Simulation summary

According to DFT-LDA, the (100) tetragonal Ta<sub>3</sub>Mo surface in I4/mmm (9.2 Å slab) has an electron work function of 4.5 eV.

At the MS1 level, the (10-10) hexagonal RuAl<sub>6</sub>Si<sub>2</sub> surface in P-62m (11.7 Å slab) shows an electron work function of 3.7 eV.

According to vdW-DF2, the (110) tetragonal WRu<sub>2</sub>Al surface in P4/mmm (8.4 Å slab) has an electron work function of 4.7 eV.

At the DFT (PBEsol) level, the (11-20) trigonal Cu<sub>2</sub>AsCl surface in P3m1 (10.0 Å slab) shows an electron work function of 5.3 eV.

At the HSE06 hybrid DFT level, the (010) orthorhombic Ru<sub>3</sub>CuAl<sub>6</sub> surface in Amm2 (8.7 Å slab) shows an electron work function of 4.7 eV.

According to HSE06 hybrid DFT, the (110) orthorhombic Ti<sub>2</sub>GeSi<sub>3</sub> surface in Pmm2 (4.5 Å slab) has an electron work function of 3.9 eV.

According to r2SCAN meta-GGA, the (11-20) surface of AuAgCuIn in P3m1 (7.5 Å film) has an electron work function of 4.3 eV.

At the DFT (PBEsol) level, the (110) cubic UNi<sub>2</sub>Sn surface (6.8 Å slab) shows an electron work function of 3.4 eV.

According to DFT (PBEsol), the (110) tetragonal Ta<sub>3</sub>Mo<sub>2</sub> surface in I4/mmm (4.5 Å slab) has an electron work function of 4.6 eV.

At the rVV10 level, a sheet of MoTlOI4 in C2 (3 layers) (remark: not the ground state) shows an electron work function of 5.4 eV.

According to PBEsol+D3(BJ), the (100) surface of Mg2Au2Ag in P4/mbm (11.2 Å film) has an electron work function of 4.0 eV.

At the DFT (PBEsol) level, the (010) monoclinic Ba<sub>3</sub>Ag<sub>4</sub>Sn<sub>2</sub> surface in C2/m (4.8 Å slab) shows an electron work function of 2.9 eV.

According to r2SCAN meta-GGA, the (11-20) rhombohedral BaNi<sub>3</sub> surface in R-3m (8.1 Å slab) (remark: doubtful: the cells may be in different spin or electronic states, so their differences needn't come from the stated change) has an electron work function of 3.0 eV.

At the DFT (PBEsol) level, a (110)-oriented film of Sc<sub>4</sub>Ru<sub>3</sub>Si (ca. 9 Å thick, in the ordered crystal's own setting, outermost Ru sites occupied by Os) shows an electron work function of 4.3 eV.

According to WC, a (10-10)-oriented film of Hf<sub>3</sub>RhCo<sub>2</sub>Al<sub>3</sub> (slab thickness of about 12 Å, surface indexed in the ordered cell) has an electron work function of 4.1 eV.

At the HISS level, the (100) tetragonal Hf<sub>2</sub>Ti<sub>2</sub>BiSb surface in I4mm (7.9 Å slab) shows an electron work function of 4.0 eV.